[HSE06] Y5Si3N9 (space group Cmce, No. 64): calculated minimum direct band gap = 3.04 eV, calculated E_gap with SO coupling = 3.02 eV
[r²SCAN] AlRhNiTi (space group F-43m, No. 216): calculated minimum direct band gap = 0.40 eV
[HSE06] Ga2MnTeSe3 (space group P1, No. 1): calculated minimum direct band gap = 2.49 eV, calculated E_gap with SO coupling = 2.43 eV
[HSE06] VUCsO6 (space group P21/c, No. 14): calculated minimum direct band gap = 3.91 eV, calculated E_gap with SO coupling = 3.65 eV, calculated E_g^dir (with SOC) = 3.65 eV